Compound & Space group & System & experimental value & Theory & Remark & Result \\
\hline
Ba$_{3}$Mo$_{2}$O$_{2}$(PO$_{4}$)$_{4}$ (010) & P$\bar{1}$, #2 & O-terminated, with O and Ba$_{2}$O$_{2}$ beneath, from the bulk band edges & - & HSE06 & - & electron affinity χ 2.8 eV \\
wurtzite aluminum nitride & P6$_{3}$mc, #186 & (Li$_\text{Al}$ + Li$_\text{Al}$) complex & - & HSE06 & the host may rearrange around Li_Al–Li_Al(0); Li_Al–Li_Al can rearrange into a lower defect & defect magnetic moment μ in the q = 0 state 0 Bohr magnetons \\
Ba$_{5}$Si$_{2}$N$_{6}$ & P2$_{1}$2$_{1}$2$_{1}$, #19 & point defect Vac$_\text{N}$, site 4a at 0.16 0.74 0.71, in equilibrium with the phases into which the crystal would decompose & - & r2SCAN with HSE06 band edges & further charges may be stable & defect formation energy at the valence band maximum (q = +3) -1.61 eV; defect formation energy at the valence band maximum (q = +2) -0.72 eV; defect formation energy at the valence band maximum (q = +1) 0.49 eV \\
zinc hexafluorotitanate & R$\bar{3}$, #148 & point defect Vac$_\text{Zn}$, in the growth that favours it most & - & r2SCAN with HSE06 band edges & - & defect formation energy at the valence band maximum (q = 0) 4.26 eV; defect formation energy at the valence band maximum (q = -1) 5.03 eV; defect formation energy at the valence band maximum (q = -2) 7.31 eV \\
β-platinum(II) iodide & - & - & density = 7.65 g/cm³; PtI2 (phase not stated): cohesive energy = 2.87 eV per atom (heats of formation), formation enthalpy = -16.7 kJ/mol (298 K) & r2SCAN+rVV10 & - & E_above_hull 16 meV per atom; E$_{coh}$ 3.18 eV/atom; theoretical density 7.68 g/cm^3; formation energy per atom including spin-orbit coupling -0.123 eV/atom \\
γ-Mg$_{17}$Al$_{12}$ & - & dilute-limit Sb incorporation & - & r2SCAN & it replaces Al; with a chemical potential of 0.0 eV for the replaced atom & ΔH$_{sol}$ (elemental solute reference) 0.15 eV \\
LaPtAl & Pnma & (100) surface, ending in La over Al & - & r2SCAN & - & workfunction 2.5 eV \\
MgGeSb$_{2}$ & I$\bar{4}$2d, #122 & point defect Sb$_\text{Ge}$ & - & r2SCAN+rVV10 with HSE06 band edges & - & zero-phonon transition energy for hole capture by the q = 0 defect 0.77 eV; d$_{FC}$ (hole capture, initial charge state 0) 0.12 eV; mean energy of the phonons coupled to hole capture by a centre of charge 0 17 meV; Huang–Rhys factor (lower bound) for hole capture in the 0 charge state 7.1; ΔE$_{b}$ (classical, nonradiative hole capture, q = 0) 0.91 eV; emission peak energy for radiative hole capture in charge state 0 0.65 eV \\
Ba$_{4}$Nb$_{2}$O$_{9}$ & P6$_{3}$/m, #176 & point defect Tm$_\text{Ba}$, site 4f at 1/3 2/3 0.14 & - & r2SCAN with HSE06 band edges & - & number of unpaired electrons outside 4f shells in charge state +1 0.00; number of unpaired electrons outside 4f shells in charge state 0 1; number of unpaired electrons outside 4f shells in charge state -1 0.00 \\
BaV3O8 & P21/m & (10-1) surface, ending in O over V, O, 2 O and VO2 & - & r2SCAN+U & - & E$_{surf}$ 0.5 J m⁻² \\
Bi$_{3}$TaO$_{7}$ & P$\bar{1}$, #2 & point defect Ti$_\text{Ta}$, site 1a at 0 0 0, in the growth that favours it most & - & r2SCAN with HSE06 band edges & - & defect formation energy E^f for a mid-gap Fermi level -0.06 eV \\
KErO$_{2}$ & R$\bar{3}$m, #166 & point defect Vac$_\text{K}$, in the growth that favours it most & - & r2SCAN with HSE06 band edges & further charges may be stable & defect formation energy E^f for a mid-gap Fermi level -0.24 eV \\
V2Te2O9 & P21/c & V on Te's site, site 4e at 0.14 0.02 0.29 & - & r2SCAN with HSE06 band edges & - & number of unpaired electrons in the +1 charge state 0.00; number of unpaired electrons in the 0 charge state 1 \\
MgCdSn$_{2}$As$_{4}$ (110) & I$\bar{4}$, #82 & CdSnAs$_{2}$-terminated, with MgSnAs$_{2}$ beneath, from the bulk band edges & - & r2SCAN+rVV10 & - & electron affinity χ 4.8 eV \\
lanthanum vanadate & P2$_{1}$/c, #14 & vanadium self-interstitial & - & r2SCAN with HSE06 band edges & - & number of unpaired electrons in the +5 charge state 0.00; number of unpaired electrons in the +4 charge state 1; number of unpaired electrons in the +3 charge state 2; number of unpaired electrons in the +2 charge state 3 \\
InAs$_{1-x}$Sb$_{x}$ (x = 0.756) & F$\bar{4}$3m, #216 & statistically disordered mixed crystal & - & r2SCAN+rVV10 & - & ΔH$_{mix}$ 11.9 meV per atom; interaction parameter of mixing Ω$_{mix}$ 0.129 eV per shared site; theoretical density 5.67 g/cm^3; excess volume over the linear Vegard interpolation between end members -0.1 % \\
LaBiCu$_{2}$O$_{2}$Se$_{2}$ & P4mm, #99 & point defect N$_\text{O}$ & - & r2SCAN with HSE06 band edges & - & E(−1/0) - E$_{VBM}$ 0.01 eV; E$_{CBM}$ - E(−1/0) 1.00 eV \\
sphalerite-type cadmium telluride & - & (P$_\text{Te}$ + Vac$_\text{Cd}$) complex & - & r2SCAN & the host may rearrange around P_Te–v_Cd(0); the host may rearrange around P_Te–v_Cd(-1); P_Te–v_Cd can rearrange into a lower defect & metastable E(−1/0) - E$_{VBM}$ 0.21 eV \\
calcium tungstate (110) & I4$_{1}$/amd, #141 & terminated by 2 O, with CaW beneath & - & r2SCAN & - & occupied surface-state energy referenced to the valence band top 0.26 eV; mean of the two principal surface stresses (tension positive) 1.0 N/m \\
Cs$_{2}$Li$_{2}$GeO$_{4}$ (001) & P$\bar{1}$, #2 & Cs-terminated, with O beneath, from the bulk band edges & - & HSE06 & - & ionisation energy 3.9 eV \\
Zr$_{4}$GeSi (100) & P4/mcc, #124 & Ge-terminated, with Zr beneath & - & r2SCAN & - & workfunction 4.6 eV \\
epsilon-hafnium dihydride & - & dilute-limit Ir incorporation & - & r2SCAN & it replaces Hf & dissolution enthalpy under solute-saturated conditions 4.16 eV; misfit volume ΔV -0.3 Å³ per solute atom \\
CdZnTe$_{2}$ & R3m, #160 & point defect Te$_\text{Zn}$ & - & r2SCAN+rVV10 with HSE06 band edges & - & E(0/+1) - E$_{VBM}$ 0.36 eV; E$_{CBM}$ - E(0/+1) 1.33 eV; E(−1/0) - E$_{VBM}$ 1.16 eV; E$_{CBM}$ - E(−1/0) 0.53 eV; E(−2/−1) - E$_{VBM}$ 1.19 eV; E$_{CBM}$ - E(−2/−1) 0.50 eV \\
InGa$_{3}$N$_{4}$ & P3m1, #156 & point defect Ni$_\text{Ga}$, site 1b at 1/3 2/3 0.26, in equilibrium with the phases into which the crystal would decompose & - & r2SCAN with HSE06 band edges & further charges may be stable & defect formation energy E^f for a mid-gap Fermi level 2.37 eV \\
neodymium gallium borate & R32, #155 & point defect Vac$_\text{B}$, site 9e at 0.44 0 0.5, in the growth that favours it most & - & r2SCAN with HSE06 band edges & - & defect formation energy at the valence band maximum (q = -3) 12.17 eV \\
ZnMn$_{2}$S$_{4}$ (110) & Fd$\bar{3}$m, #227 & S-terminated, with Mn beneath & - & r2SCAN & - & workfunction 5.5 eV \\
BaGe$_{7}$P$_{12}$ (11$\bar{2}$0) & R$\bar{3}$, #148 & P-terminated, with P and BaGe beneath, from the bulk band edges & - & r2SCAN & - & ionisation energy 4.9 eV \\
InBi & P4/nmm & (100) surface, ending in half a plane of InBi over InBi & - & r2SCAN+rVV10 & - & E$_{surf}$ 0.6 J m⁻² \\
TiW (100) & Amm2, #38 & Ti$_{3}$W-terminated, with TiW$_{3}$ beneath and, on the other side, TiW$_{3}$-terminated, with Ti$_{3}$W beneath & - & r2SCAN & - & average surface energy of the two slab faces 2.64 J m⁻²; half the trace of the mean surface stress tensor (tensile positive) 2.5 N/m \\
Bi$_{2}$GeO$_{5}$ & Cmc2$_{1}$, #36 & point defect Ge$_\text{i}$, in the growth that favours it most & - & r2SCAN with HSE06 band edges & further charges may be stable & defect formation energy E^f for a mid-gap Fermi level 1.92 eV \\
RbCuNpS3 & Cmcm & - & - & r2SCAN & - & E$_{f}$ -1.6 eV/atom \\
La$_{3}$SbS$_{6}$ (010) & Cmc2$_{1}$, #36 & Sb-terminated, with 2 S, S and 3 La beneath, from the bulk band edges & - & HSE06 & - & ionisation energy 5.7 eV \\